Calculated properties

formula & space group & system & functional & remark & result \\
\hline
Ca1 Cl1 I1 & C2/m & - & EV93 & doubtful & electron effective mass m* 1.39 m_e \\
Ag1 B1 C4 N3 P1 & R3m & - & PET-OMAD-S (machine-learned potential) & doubtful: the cell and its end members may not have kept one structure & enthalpy of mixing ΔH_mix from the P4̄3m end members AgBC₄N₄ and AgBC₄P₄ -20.37 meV per atom \\
scandium monosulfide & P6₃/mmc & - & PET-OMAD-S (machine-learned potential) & - & bulk modulus B 97 GPa \\
Mo1 Nb1 Si1 & Ima2 & - & PET-MAD-S 1.6 (machine-learned potential) & - & bulk modulus B 187 GPa \\
PNO2Cl6 & C2/m & - & LDA & - & volume 19.0 Å³/atom \\
Rh1 Si6 Sr1 & P4/mmm & - & HSE12s & - & theoretical energy gap 0.00 eV \\
Ga1 Ru2 Sc1 & Fm3̄m & on the lattice of ScCu2Ga & BEEF-vdW & - & D(E) averaged from about 0.2 eV below to about 0.2 eV above EF 1.179 states/eV per atom; mean Fermi velocity ⟨vF⟩ 3.299 10⁵ m/s \\
zirconium germanate & Cmmm & +1.6% biaxial strain in the (010) plane & LDA & - & total energy per atom referenced to zero strain 11.37 meV per atom; avg. in-plane stress (+ = tension) 10.01 GPa \\
Hf1 N2 Zn1 & I4₁/amd & - & rSCAN & doubtful: it includes the strain energy of another functional's geometry & total-energy difference E − E_P3m1 67.51 meV per atom \\
Cs1 Ga1 In1 O4 Rb1 & P2/m & - & r2SCAN & - & electron effective mass m* 0.31 m_e \\
Na2BaSiS4 & I-42m & - & PBEsol & - & electron effective mass m* 0.48 m_e \\
Cu1 Pd3 & I4/mmm & - & HSE06 & doubtful: the average over energy may be far from the value at the Fermi level itself, and can even change the other way & D(E) averaged from about 0.2 eV below to about 0.2 eV above EF 0.794 states/eV per atom \\
phosphorus & P2/m & +1% uniaxial strain along [010] & rVV10 & - & lowest zone-center optical phonon frequency (negative if imaginary) 144.2 cm-1 \\
Al3 Cu1 & P3̄m1 & - & r2SCAN & - & D(E) averaged from about 0.2 eV below to about 0.2 eV above EF 0.294 states/eV per atom; mean Fermi velocity ⟨vF⟩ 11.15 10⁵ m/s; intraband plasma frequency ωp (isotropic average) 9.192 eV; free-carrier plasma energy in the ab plane 8.872 eV; bare c-axis plasma frequency ωp,c 9.800 eV; directionally averaged resistivity–mean free path product 7.569 10⁻¹⁶ Ω m² \\
Nb1 Sb1 Ti1 & I4/mmm & - & r2SCAN & - & D(E) averaged from about 0.2 eV below to about 0.2 eV above EF 0.667 states/eV per atom \\
Cd1 Li1 Rb1 Se2 & I4̄m2 & on the lattice of RbLiCdS2 & r2SCAN & - & mean nearest-neighbor separation 2.801 angstrom; average of the 4 shortest interatomic distances from the Se site 2.621 angstrom \\